Q: What does r2SCAN give for NiPd₂Sc₃ (space group P3̄m1, no. 164)?
A: The density of states within about 0.4 eV of the Fermi level is 0.657 states/eV per atom.

Task: estimate the PBEsol result for an iron-for-aluminum substitution (Fe_Al) (site 3 of 3) in Al₆Co₅Ni (space group P2/m, no. 10) (sublattice concentration 1/18).
Answer: density of states within about 0.4 eV of the Fermi level 0.545 states/eV per atom, spin polarisation near the Fermi level 2.15 %, net spin moment of the cell 5.718 μB and largest spin moment on one atom 2.760 μB

Task: estimate the AM05 result for Ca2BN (space group C2/m).
Answer: density of states within about 0.4 eV of the Fermi level 0.339 states/eV per atom

Task: estimate the HISS result for Mo₃NbSe₆Te₂ (space group P3m1, no. 156).
Answer: density of states within about 0.4 eV of the Fermi level 0.211 states/eV per atom

Task: estimate the HSE06 result for a gold-for-silver substitution (Au_Ag) in Ag₂LaPd₄ (space group I4/mmm, no. 139) (sublattice concentration 1/8).
Answer: density of states within about 0.4 eV of the Fermi level 0.293 states/eV per atom

Task: estimate the PBEsol result for Co₄Ni₄Pd₄Pt (space group I4/m, no. 87).
Answer: density of states within about 0.4 eV of the Fermi level 1.214 states/eV per atom, spin polarisation near the Fermi level -63.95 %, largest spin moment on one atom 1.871 μB and energy of mixing from Co4Pt5Ni4 and Co4Pd5Ni4 in the I4/m structure 9.891 meV/atom

Q: What does PBEsol give for a neutral missing antimony atom (v_Sb) in IrLaSb (space group P31m, no. 157) (simulation box of 27 atoms)?
A: The density of states within about 0.4 eV of the Fermi level is 0.415 states/eV per atom.

Task: estimate the AM05 result for a tin-for-platinum substitution (Sn_Pt) in Bi₂Pt₃Se₂ (space group I2₁3, no. 199) (sublattice concentration 1/12).
Answer: density of states within about 0.4 eV of the Fermi level 0.321 states/eV per atom